Simulation summary

Task: estimate the RPBE//rev-vdW-DF2 result for N2 on Cl-precovered Rh(111) (6.0 Cl/nm²) (1.01 nm² cell) (remark: the same calculation in rev-vdW-DF2 missed its lab check on clean surfaces).
Answer: adsorption energy (negative if bound) -0.09 eV and change in adsorption energy from the clean surface (positive if weaker) 0.11 eV